Calculated properties

According to r²SCAN, substitutional H on an O site in amorphous In-Ga-Sn-Zn oxide, In:Ga:Sn:Zn = 2:1:1:2 (q = -1, H–Ga = 1.65 Å, H–In = 1.96 Å, nearest O at 2.39 Å from H) (remark: a learned potential made the glass; this method's wavenumbers just missed their lab check) has a harmonic ν_max of H of 1618 cm-1 and a Bader charge of H of -0.47 e.

At the r²SCAN level, an O vacancy filled by one H in amorphous In-Hf-Zn oxide, In:Hf:Zn atomic ratio 3:1:2 (q = -1, H–Zn = 1.55 Å, H–Hf = 2.42 Å, nearest O at 2.37 Å from H) (remark: a learned potential made the glass; this method's wavenumbers just missed their lab check) shows a harmonic ν_max of H of 1788 cm-1 and a Bader charge of H of -0.43 e.

According to r²SCAN, a single H trapped at an O vacancy in amorphous In–Ge–O with an In:Ge cation ratio of 5:1 (+1 charge state, H–In bond lengths 1.97 Å and 2.06 Å, shortest H···O distance 2.67 Å) (remark: a learned potential made the glass; this method's wavenumbers just missed their lab check) has a harmonic ν_max of H of 1199 cm-1 and a Bader charge of H of -0.50 e.

At the r²SCAN level, interstitial H in amorphous In-La oxide (In:La = 5:1) (charge -1, with H bonded to In at 1.84 Å, In at 2.13 Å, In at 2.34 Å, and 2.41 Å from the nearest O) (remark: a learned potential made the glass; this method's wavenumbers just missed their lab check) shows a harmonic ν_max of H of 1468 cm-1 and a Bader charge of H of -0.47 e.

According to r²SCAN, a single H trapped at an O vacancy in amorphous In–Mg–O with an In:Mg cation ratio of 5:1 (charge +1, with H bonded to In at 1.79 Å, In at 2.29 Å, In at 2.33 Å, Mg at 2.34 Å, and 2.44 Å from the nearest O) (remark: a learned potential made the glass; this method's wavenumbers just missed their lab check) has a harmonic ν_max of H of 1643 cm-1 and a Bader charge of H of -0.50 e.

At the r²SCAN level, H_i defect in amorphous In-Al oxide, cation ratio In:Al = 2:1 (-1 charge state, H–In bond lengths 1.80 Å and 2.02 Å, shortest H···O distance 2.37 Å) (remark: a learned potential made the glass; this method's wavenumbers just missed their lab check) shows a harmonic ν_max of H of 1589 cm-1 and a Bader charge of H of -0.42 e.

According to r²SCAN, interstitial H in amorphous In-Ta oxide (In:Ta = 5:1) (charge -1, with H bonded to In at 1.87 Å, Ta at 1.92 Å, and 2.27 Å from the nearest O) (remark: a learned potential made the glass; this method's wavenumbers just missed their lab check) has a harmonic ν_max of H of 1498 cm-1 and a Bader charge of H of -0.46 e.

At the r²SCAN level, an O vacancy filled by one H in amorphous In-Ga-Zn oxide, In:Ga:Zn atomic ratio 3:2:1 (q = +1, H–Ga = 1.67 Å, H–In = 2.05 Å, nearest O at 2.52 Å from H) (remark: a learned potential made the glass; this method's wavenumbers just missed their lab check) shows a harmonic ν_max of H of 1451 cm-1 and a Bader charge of H of -0.45 e.

According to r²SCAN, H at an interstitial site in amorphous In-W-Zn oxide (In:W:Zn = 3:1:2 at. ratio) (-1 charge state, H coordinated by three In (1.84, 2.04, 2.21 Å) and 2.32 Å from the closest O) (remark: a learned potential made the glass; this method's wavenumbers just missed their lab check) has a harmonic ν_max of H of 1527 cm-1 and a Bader charge of H of -0.46 e.

According to r²SCAN, an O vacancy filled by one H in amorphous In-Ga-Sn oxide, In:Ga:Sn atomic ratio 4:1:1 (q = +1, H–In = 1.73 Å, H–Sn = 2.26 Å, nearest O at 2.27 Å from H) (remark: a learned potential made the glass; this method's wavenumbers just missed their lab check) has a harmonic ν_max of H of 1800 cm-1 and a Bader charge of H of -0.39 e.

According to r²SCAN, an O vacancy filled by one H in amorphous In-Sn-Zn oxide, In:Sn:Zn atomic ratio 1:1:1 (+1 charge state, H–Sn bond length 1.81 Å, shortest H···O distance 2.56 Å) (remark: a learned potential made the glass; this method's wavenumbers just missed their lab check) has a harmonic ν_max of H of 1519 cm-1 and a Bader charge of H of -0.46 e.